At the r²SCAN+rVV10 level, a (111) slab in vacuum with 5 cation layers cleaved from bulk cubic HfO2 (space group P-43m) (at -4.5% biaxial strain, bare, held to its symmetry) (remark: not checked against measurements; keeps its phase only while its symmetry is held) shows an effective coordination number CN_eff for cation plane 1, starting from the surface with positive polarization charge of 6.6, an effective coordination number CN_eff for cation plane 2, starting from the surface with positive polarization charge of 7.2, an effective coordination number CN_eff for cation plane 3, starting from the surface with positive polarization charge of 7.2, an effective coordination number CN_eff for cation plane 4, starting from the surface with positive polarization charge of 7.2 and an effective coordination number CN_eff for cation plane 5, starting from the surface with positive polarization charge of 6.7.

At the r²SCAN+rVV10 level, a vacuum-separated ZrO2 (111) slab containing 5 cation planes and constructed from the non-centrosymmetric orthorhombic structure (space group Pca2_1) (polar axis c, with 1 NH3 taken up on each face per 46 Å² cell) (remark: not checked against measurements) shows an effective coordination number CN_eff for cation plane 1, starting from the surface with positive polarization charge of 5.8, an effective coordination number CN_eff for cation plane 2, starting from the surface with positive polarization charge of 6.6, an effective coordination number CN_eff for cation plane 3, starting from the surface with positive polarization charge of 6.5, an effective coordination number CN_eff for cation plane 4, starting from the surface with positive polarization charge of 6.5 and an effective coordination number CN_eff for cation plane 5, starting from the surface with positive polarization charge of 6.0.